Crystal & Space group & Case & Method & Remark & Average binding energy of interstitial Li [eV] & Mean lithium intercalation potential [V] & Volumetric strain ΔV/V$_{0}$ due to filling with Li [%] & Inserted Li per f.u. & Energy above competing phases after full Li insertion [meV/atom] \\
\hline
AlCu$_{2}$Nd & Pnma, no. 62 & element: Li & r²SCAN & 4f levels left out & 0.10 & 0.10 & 9.3 & 0.5 & 49 \\
Cu$_{2}$CaO$_{4}$ & I4$_{1}$/a, no. 88 & element: Li & r²SCAN & - & 2.02 & 2.02 & 62.7 & 4 & 146 \\